{"formula": "Mo1 N1", "sg": "#62", "case": "Au_Mo, rich limits set by the pure elements or spontaneous vacancies, ignoring other compounds", "xc": "r2SCAN", "remark": "not checked against measurements; the perfect host can distort, which makes this less sure", "solution energy (Mo-rich, Au from bulk Au) [eV]": 4.97, "solution energy (N-rich, Au from bulk Au) [eV]": 3.95}
{"formula": "Al1 Rh1", "sg": "#221", "case": "Os_Rh", "xc": "optB86b-vdW on r²SCAN geometries", "remark": "not checked against measurements", "solution energy (against bulk Os and bulk Rh) [eV]": 0.99}
{"formula": "Ni2 Si1", "sg": "#62", "case": "Ag_Si", "xc": "RPBE on r²SCAN geometries", "remark": "not checked against measurements", "solution energy (against bulk Ag and bulk Si) [eV]": 2.29}
{"formula": "Si2 V1", "sg": "#180", "case": "bound P–vacancy pair, with the vacancy on the V site,, P next to 8 Si and 4 V, one Si atom moved from its own site to a site of V, including the vacancy's formation, P taken from P2 gas, removed V referred to the pure element", "xc": "PBEsol on rescaled r²SCAN geometries", "remark": "not checked against measurements", "solution energy (without zero-point energy) [eV]": 2.66, "solution energy (with zero-point energy from r2SCAN) [eV]": 2.70}
{"formula": "Ta2N", "sg": "P-31m", "case": "interstitial S, most stable site, S taken from S2 gas", "xc": "PBEsol on rescaled r²SCAN geometries", "remark": "not checked against measurements; the lowest interstitial has a host atom off its site, which may take a high barrier to reach; in the undisturbed crystal it would dissolve less, bind to vacancies more strongly and perhaps move faster", "solution energy (without zero-point energy) [eV]": 1.73, "solution energy (with zero-point energy from r2SCAN) [eV]": 1.79}
{"formula": "SiN:H (Si-rich, amorphous, H content 13 at.%, model Si52N56H16)", "case": "one N2 molecule, at one cell's lowest site, centred 2.54 Å from the nearest atom of the undisturbed glass, closest contact N to H 2.44 Å", "xc": "PBE0-D3(BJ) on r²SCAN+rVV10 geometries", "remark": "not checked against measurements; the glass is a bond-switching model; for the intact gas, which may also react with the glass", "solution energy (from the free gas, negative if bound) [eV]": -0.23}
{"formula": "B2 Hf1", "sg": "#191", "case": "N_i, most stable site, N next to 2 B, N taken from N2 gas", "xc": "r²SCAN+rVV10 on rescaled r²SCAN geometries", "remark": "not checked against measurements", "solution energy (without zero-point energy) [eV]": 3.61, "solution energy (with zero-point energy from r2SCAN) [eV]": 3.65}
{"formula": "Al1 C1 Ti2", "sg": "#194", "case": "Cl_i, most stable site, Cl next to 2 Ti and 3 Al, Cl taken from Cl2 gas", "xc": "r2SCAN", "remark": "not checked against measurements", "solution energy (without zero-point energy) [eV]": 0.71, "solution energy (with zero-point energy) [eV]": 0.75}